Computed values

* IrPtCo6Ni2 (Pm, #6): GAM density of states N(E) averaged over approximately E_F ± 0.4 eV 1.216 states/eV per atom, spin polarisation of the electronic states near the Fermi level -70.81 %, largest on-site spin moment 1.966 Bohr magnetons
* ordered Hg0.2Zn0.8S0.2Te0.3Se0.5 (C2, #5): PBEsol absorption edge at α = 10 μm⁻¹ 1.823 eV, reflectance (589 nm) 28.10 %, n(589 nm) 3.147, k (589 nm) 0.556, n(193 nm) 1.990, k (193 nm) 2.178